Computed values

## MgCs$_2$Ge$_4$ in Fddd, no. 70
DFT-HSE06 results
calculated least direct gap: 2.08 eV

## alpha-bismuth triborate in C2, no. 5
an optimally tuned hybrid (PBE-based, with a spin-orbit correction) results
calculated excess of the least direct gap over the band gap, by the optimally tuned hybrid: 0.26 eV

## Mg$_2$BaP$_2$ in P$\bar{3}$m1, no. 164
HSEsol results
volume: 24.5 Å³/atom

## GdO(OH) (gadolinium oxyhydroxide) in P2$_1$/m, no. 11
DFT-PBE results
formation energy: -2.58 eV/atom